amorphous Al3O3N, one triplet O2 molecule, at one cell's bottleneck, centred 1.4 Å from the nearest atom of the undisturbed glass, closest contact O to Al 1.93 Å
functional: r2SCAN+rVV10
remark: not checked against measurements; a learned potential made the glass; bonds of the glass change; the search can miss sites where the gas takes an electron or reacts; for the intact gas, which may also react with the glass; the gas reacts beyond the saddle; the gas is partly an ion, which semilocal DFT favours; some of the gas's spin passes to the glass; a lower path may be missing
barrier to permeation (highest point of the easiest path through the glass, relative to the free gas): 4.80 eV
barrier to diffusion (highest point of the easiest path through the glass, relative to the lowest site): 3.51 eV
zero-point correction to the barrier to permeation: 0.06 eV

Si dangling bond (three O back bonds) near the SiO2/Si(111) interface (model 2), 1.2 Å into the amorphous SiO2 from interface 1, total charge 0, reaction: Si• + H2 → Si-H + H
functional: r2SCAN + transition-state theory with a kT/h prefactor
remark: one path at one site in one model; the same calculation in HSE06 missed its lab check
log10 of the zero-point-corrected forward rate per second (at 125 °C): 9.2
log10 of the zero-point-corrected forward rate per second (at 400 °C): 10.9

fluorinated monoclinic HfO2(-111), with 18.3 F per nm², C atom (bonded to 3 H and N; C-N 1.45 Å; one of 2 alike) of intact adsorbed Hf(NEtMe)4, coverage 0.76 per nm²
functional: r2SCAN ΔSCF on r2SCAN+rVV10 geometries
remark: its lab check passed, but had no case like this; the surface is metastable, as it has a lower form; a bond of the surface opens
core-level C 1s binding energy (from the vacuum level of the adsorbate-free surface, calibrated to one measured line): 291.94 eV

distorted cubic TaN(100) without adsorbates, Si atom (bonded to H and 3 N, and to N of the surface) of intact adsorbed SiH(NMe2)3, at a coverage of 0.65/nm²
functional: r2SCAN ΔSCF on r2SCAN+rVV10 geometries
remark: its lab check passed, but had no case like this; the thin slab distorts; the surface is metastable, as it has a lower form; the slab is probably too thin, so it may be 0.4 eV off
core-level Si 2p3/2 binding energy (from the Fermi level, calibrated to one measured line): 101.95 eV